First-principles data

r²SCAN run on ordered In₀.₅Ga₀.₅As (space group Cmmm) finished: mixing enthalpy with respect to P42/mnm InAs and P42/mnm GaAs = 14.84 meV/atom